Computed values

## Cu4RhNi (P4/mmm, tetragonal)
DFT (r2SCAN) results
nearest neighbours (Ni–Cu): 2.47 Å
nearest neighbours (Cu–Cu): 2.52 Å
nearest neighbours (Rh–Rh): 2.58 Å

## C4H11NO3S (P21/c)
r2SCAN+rVV10 results
nearest neighbours (H–N): 1.03 Å
nearest neighbours (C–H): 1.09 Å
nearest neighbours (O–S): 1.46 Å

## CuAg2F4 (Cmmm, orthorhombic)
DFT (r2SCAN) results
nearest neighbours (Cu–F): 1.88 Å
nearest neighbours (Ag–F): 2.36 Å

## Mn2NiTe6 (P-31m, trigonal)
r2SCAN+rVV10 results
nearest neighbours (Ni–Te): 2.60 Å
nearest neighbours (Mn–Te): 2.71 Å